{"compound": "H-precovered (17.6 atoms/nm²), Si-terminated C54-TiSi2(111) with adsorbed Ti(CH3)Cl3", "system": "1.36 nm² cell", "method": "r2SCAN+rVV10//rev-vdW-DF2", "remark": "the same calculation in rev-vdW-DF2 missed its lab check on clean surfaces; the surface itself rearranges; the layer rearranges into a higher form than its reference, and a lower one may exist; it may split as it lands; the layer has a lower arrangement that the search missed; the search may have missed a lower arrangement of the layer; may include a further rebuilding of the surface", "energy of adsorption (negative = exothermic) [eV]": -0.81}
{"compound": "CH3CH2OH adsorbed on Ru(0001) precovered with 2.9 PF3 per nm²", "system": "1.02 nm² cell", "method": "optB88-vdW//rev-vdW-DF2", "remark": "the same calculation in rev-vdW-DF2 missed its lab check on clean surfaces", "energy of adsorption (negative = exothermic) [eV]": -1.12, "change in adsorbate binding energy from the clean surface (positive = weakened, negative = strengthened) [eV]": -0.24}
{"compound": "MoCl5 on the fluorinated anatase TiO2(101) surface, terminal F 5.2 nm⁻², bridging F 5.2 nm⁻²", "system": "coverage 0.86 per nm², intact", "method": "RPBE-D3//r2SCAN+rVV10", "remark": "not checked against measurements; the gap nearly closes, so it's sensitive to the cell and method", "adsorption energy, defined as E(adsorbate/surface) − E(surface) − E(free adsorbate) [eV]": -0.56}
{"compound": "PH3 adsorbate on Ge(111) with a complete Ge–H termination layer", "system": "coverage 0.80 per nm², intact", "method": "RPBE-D3//r2SCAN+rVV10", "remark": "not checked against measurements", "adsorption energy, defined as E(adsorbate/surface) − E(surface) − E(free adsorbate) [eV]": -0.14}
{"compound": "CH3 adsorbed on a silicon-terminated NbSi2(10-12) slab precovered with 16.9 niobium atoms per nm²", "system": "1.53 nm² cell", "method": "RPBE//rev-vdW-DF2", "remark": "the same calculation in rev-vdW-DF2 missed its lab check on clean surfaces; the surface itself rearranges; the layer rearranges into a lower form than its reference; an adsorbed state may be short-lived; the layer is metastable", "energy of adsorption (negative = exothermic) [eV]": -2.11, "change in adsorbate binding energy from the clean surface (positive = weakened, negative = strengthened) [eV]": -0.09}
{"compound": "adsorbed WCl5 on bare Ti(0001)", "system": "coverage 0.84 per nm², intact", "method": "r2SCAN+rVV10", "remark": "this method missed its lab check; the slab's magnetism is unchecked; the slab's magnetism is probably much exaggerated; at best metastable, as a reacted form is lower in r2SCAN+rVV10", "adsorption energy, defined as E(adsorbate/surface) − E(surface) − E(free adsorbate) [eV]": -8.02}
{"compound": "Hf(NMe2)4 adsorbed on bare monoclinic ZrO2(001)", "system": "coverage 0.93 per nm², intact", "method": "ωB97M-V//r2SCAN+rVV10", "remark": "not checked against measurements; partly dissociated, with a bond stretched by over 18%; the clean slab may have lower forms", "adsorption energy, defined as E(adsorbate/surface) − E(surface) − E(free adsorbate) [eV]": -5.15}
{"compound": "Mo(CH2CHCH2)4 adsorbed on the Mo(110) surface precovered with 9.1 × 10^14 CO/cm²", "system": "1.75 nm² cell", "method": "r2SCAN+rVV10//rev-vdW-DF2", "remark": "the same calculation in rev-vdW-DF2 missed its lab check on clean surfaces; includes a transfer of charge that depends on the cell, and is probably overstated", "energy of adsorption (negative = exothermic) [eV]": -1.03}